Calculated properties

[DFT-HSE06] Cd6O8Sn (space group No. 225): computed minimum direct energy gap = 1.44 eV
[DFT-r2SCAN] Sc2MgN (space group P63/mmc), (10-12) surface: γ_surf = 1.27 J m-2